Calculated properties

GGA-PBEsol run on triclinic CdIn2S3Se (space group P1, No. 1) finished: E_f = -0.57 eV atom⁻¹
GGA-PBE run on trigonal CdMg3O6Zn2 (space group P3m1, No. 156), neutral H in an interstitial position, 36 atoms per supercell finished: maximum host-atom displacement Δr_max = 0.392 Å